Calculated properties

Pt2RhS6 [C2/m] by r2SCAN+rVV10 => C_abs/V of a small sphere in water (400–700 nm) 9.4 μm²/μm³, C_abs/V of a small sphere in water (700–1350 nm) 4.9 μm²/μm³
Ti₃Fe₄Zn [P4/mmm] by r²SCAN => C_abs/V of a small sphere in water (400–700 nm) 13 μm²/μm³, C_abs/V of a small sphere in water (700–1350 nm) 6.3 μm²/μm³
Zr₃Pt₂AuZn₃ [P6̄2m] by r²SCAN => C_abs/V of a small sphere in water (400–700 nm) 14 μm²/μm³, C_abs/V of a small sphere in water (700–1350 nm) 4.9 μm²/μm³
LaRhAgGa₂ [P4/nmm] by r²SCAN => C_abs/V of a small sphere in water (400–700 nm) 20 μm²/μm³, C_abs/V of a small sphere in water (700–1350 nm) 5.6 μm²/μm³